4H-SiC (space group #186), P_C–Mg_Si complex, 4H polytype, charge 0, spin 1/2, on the quasi-cubic site of C and the quasi-cubic site of Si, about Cs symmetry, nucleus: Si with 3 C at 1.86 to 1.88 Å and 1 P at 2.15 Å, 5.21 Å from the atom with the most spin | DFT-HSE06 (remark: the isotropic part lacks core polarization) | principal ²⁹Si hyperfine value (smallest in size) -1.62 MHz | principal ²⁹Si hyperfine value (middle in size) -1.77 MHz | principal ²⁹Si hyperfine value (largest in size) -8.22 MHz